First-principles data

Q: What does r²SCAN+U give for Mg$_{8}$Mn$_{3}$O$_{11}$ (No. 166) (at a temperature of 300 K)?
A: The median phonon mean free path for heat conduction is 10 nm, the median phonon group velocity (heat-carrying modes) is 3.9 km/s and the median phonon lifetime (heat-carrying modes) is 2.7 ps.

Q: What does r2SCAN give for BaAl(BO$_{3}$)F$_{2}$ (No. 190) (at a temperature of 600 K)?
A: The median phonon mean free path for heat conduction is 6.2 nm, the median phonon group velocity (heat-carrying modes) is 2.6 km/s and the median phonon lifetime (heat-carrying modes) is 2.4 ps.

Task: estimate the r2SCAN result for Pb$_{2}$Ti$_{4}$O$_{9}$F$_{2}$ (No. 12) (at a temperature of 300 K).
Answer: median phonon mean free path for heat conduction 1.4 nm, median phonon group velocity (heat-carrying modes) 2.1 km/s and median phonon lifetime (heat-carrying modes) 0.70 ps

Task: estimate the r²SCAN+rVV10 result for BaFe2Se3 (Pmc21) (at 300 K).
Answer: median phonon mean free path for heat conduction 3.3 nm, median phonon group velocity (heat-carrying modes) 1.4 km/s and median phonon lifetime (heat-carrying modes) 2.9 ps

Task: estimate the r2SCAN result for ZnInON (No. 26) (at a temperature of 600 K).
Answer: median phonon mean free path for heat conduction 45 nm, median phonon group velocity (heat-carrying modes) 2.5 km/s and median phonon lifetime (heat-carrying modes) 15 ps

Task: estimate the r²SCAN+U result for ordered W$_{0.5}$Mo$_{0.5}$F$_{3}$ (No. 148) (at a temperature of 600 K).
Answer: median phonon mean free path for heat conduction 8.9 nm, median phonon group velocity (heat-carrying modes) 2.9 km/s and median phonon lifetime (heat-carrying modes) 2.9 ps

Task: estimate the r2SCAN result for ScIn(AsO$_{4}$)$_{2}$ (No. 119) (at a temperature of 600 K).
Answer: median phonon mean free path for heat conduction 11 nm, median phonon group velocity (heat-carrying modes) 3.4 km/s and median phonon lifetime (heat-carrying modes) 3.0 ps

Q: What does r²SCAN+rVV10 give for Cs$_{2}$HfS$_{3}$ (No. 63) (at a temperature of 300 K)?
A: The median phonon mean free path for heat conduction is 4.4 nm, the median phonon group velocity (heat-carrying modes) is 1.8 km/s and the median phonon lifetime (heat-carrying modes) is 1.9 ps.

Task: estimate the r²SCAN+U result for MgMn2V2O8 (Amm2) (at 300 K).
Answer: median phonon mean free path for heat conduction 14 nm, median phonon group velocity (heat-carrying modes) 2.9 km/s and median phonon lifetime (heat-carrying modes) 4.2 ps

Task: estimate the r2SCAN result for CrN2 (P-6m2) (at 600 K).
Answer: median phonon mean free path for heat conduction 54 nm, median phonon group velocity (heat-carrying modes) 6.1 km/s and median phonon lifetime (heat-carrying modes) 8.2 ps

Q: What does r2SCAN give for corundum-type Mg4Ta2O9 (P-3c1) (at 300 K)?
A: The median phonon mean free path for heat conduction is 71 nm, the median phonon group velocity (heat-carrying modes) is 3.6 km/s and the median phonon lifetime (heat-carrying modes) is 17 ps.

Q: What does r2SCAN give for Rb2Sn(IO3)6 (R-3) (at 600 K)?
A: The median phonon mean free path for heat conduction is 6.6 nm, the median phonon group velocity (heat-carrying modes) is 1.9 km/s and the median phonon lifetime (heat-carrying modes) is 3.1 ps.

Q: What does r²SCAN+rVV10 give for MgAl$_{2}$Se$_{4}$ (No. 121) (at a temperature of 600 K)?
A: The median phonon mean free path for heat conduction is 33 nm, the median phonon group velocity (heat-carrying modes) is 2.3 km/s and the median phonon lifetime (heat-carrying modes) is 13 ps.

Q: What does r2SCAN give for Ti2Ru3As2 (R3m) (at 300 K)?
A: The median phonon mean free path for heat conduction is 28 nm, the median phonon group velocity (heat-carrying modes) is 2.9 km/s and the median phonon lifetime (heat-carrying modes) is 9.2 ps.

Task: estimate the r2SCAN result for Tb$_{2}$Cu(SO$_{4}$)$_{2}$(OH)$_{4}$ (No. 14) (at a temperature of 300 K).
Answer: median phonon mean free path for heat conduction 21 nm, median phonon group velocity (heat-carrying modes) 2.5 km/s and median phonon lifetime (heat-carrying modes) 7.2 ps

Q: What does r2SCAN give for Ba$_{3}$YRhO$_{6}$ (No. 167) (at a temperature of 300 K)?
A: The median phonon mean free path for heat conduction is 32 nm, the median phonon group velocity (heat-carrying modes) is 2.7 km/s and the median phonon lifetime (heat-carrying modes) is 11 ps.

Task: estimate the r²SCAN+rVV10 result for InAlSb2 (I-42d) (at 300 K).
Answer: median phonon mean free path for heat conduction 670 nm, median phonon group velocity (heat-carrying modes) 2.1 km/s and median phonon lifetime (heat-carrying modes) 280 ps

Task: estimate the r2SCAN result for Lu4Zr3O12 (P-1) (at 600 K).
Answer: median phonon mean free path for heat conduction 23 nm, median phonon group velocity (heat-carrying modes) 2.9 km/s and median phonon lifetime (heat-carrying modes) 6.4 ps

Task: estimate the r2SCAN result for Ba$_{7}$Ti$_{2}$Nb$_{4}$O$_{21}$ (No. 166) (at a temperature of 600 K).
Answer: median phonon mean free path for heat conduction 11 nm, median phonon group velocity (heat-carrying modes) 2.7 km/s and median phonon lifetime (heat-carrying modes) 3.8 ps

Q: What does r2SCAN give for KNaZnO2 (C2/c) (at 300 K)?
A: The median phonon mean free path for heat conduction is 2.7 nm, the median phonon group velocity (heat-carrying modes) is 2.4 km/s and the median phonon lifetime (heat-carrying modes) is 1.2 ps.

Q: What does r²SCAN+rVV10 give for BaSrMgAs2 (Cmc21) (at 600 K)?
A: The median phonon mean free path for heat conduction is 14 nm, the median phonon group velocity (heat-carrying modes) is 2.0 km/s and the median phonon lifetime (heat-carrying modes) is 6.5 ps.

Task: estimate the r²SCAN+rVV10 result for B1 CaPo (at a temperature of 600 K).
Answer: median phonon mean free path for heat conduction 23 nm, median phonon group velocity (heat-carrying modes) 1.6 km/s and median phonon lifetime (heat-carrying modes) 14 ps

Q: What does r2SCAN give for TiSn3O8 (Immm) (at 300 K)?
A: The median phonon mean free path for heat conduction is 54 nm, the median phonon group velocity (heat-carrying modes) is 3.7 km/s and the median phonon lifetime (heat-carrying modes) is 13 ps.

Q: What does r2SCAN give for LiSi2N3 (Cmc21) (at 300 K)?
A: The median phonon mean free path for heat conduction is 140 nm, the median phonon group velocity (heat-carrying modes) is 5.9 km/s and the median phonon lifetime (heat-carrying modes) is 22 ps.

Q: What does r²SCAN+rVV10 give for MgMnGa$_{4}$Se$_{8}$ (No. 5) (at a temperature of 600 K)?
A: The median phonon mean free path for heat conduction is 41 nm, the median phonon group velocity (heat-carrying modes) is 2.1 km/s and the median phonon lifetime (heat-carrying modes) is 19 ps.

Task: estimate the r²SCAN+U result for MgFeGaO$_{4}$ (No. 74) (at a temperature of 600 K).
Answer: median phonon mean free path for heat conduction 58 nm, median phonon group velocity (heat-carrying modes) 4.3 km/s and median phonon lifetime (heat-carrying modes) 11 ps

Q: What does r²SCAN+U give for V(CO3)2 (P21/c) (at 300 K)?
A: The median phonon mean free path for heat conduction is 11 nm, the median phonon group velocity (heat-carrying modes) is 3.2 km/s and the median phonon lifetime (heat-carrying modes) is 3.2 ps.

Q: What does r2SCAN give for MgHfO$_{3}$ (No. 161) (at a temperature of 300 K)?
A: The median phonon mean free path for heat conduction is 73 nm, the median phonon group velocity (heat-carrying modes) is 3.2 km/s and the median phonon lifetime (heat-carrying modes) is 22 ps.

Task: estimate the r2SCAN result for half-Heusler ZrIrSb (at a temperature of 300 K).
Answer: median phonon mean free path for heat conduction 49 nm, median phonon group velocity (heat-carrying modes) 2.4 km/s and median phonon lifetime (heat-carrying modes) 21 ps

Task: estimate the r²SCAN+U+rVV10 result for Sr4Mn3O8Cl2 (I4/mmm) (at 300 K).
Answer: median phonon mean free path for heat conduction 19 nm, median phonon group velocity (heat-carrying modes) 3.1 km/s and median phonon lifetime (heat-carrying modes) 6.5 ps

Task: estimate the r2SCAN result for SrCu$_{2}$O$_{3}$ (No. 65) (at a temperature of 600 K).
Answer: median phonon mean free path for heat conduction 8.0 nm, median phonon group velocity (heat-carrying modes) 3.3 km/s and median phonon lifetime (heat-carrying modes) 2.7 ps

Task: estimate the r2SCAN result for NaYMgWO$_{6}$ (No. 4) (at a temperature of 600 K).
Answer: median phonon mean free path for heat conduction 21 nm, median phonon group velocity (heat-carrying modes) 3.1 km/s and median phonon lifetime (heat-carrying modes) 5.6 ps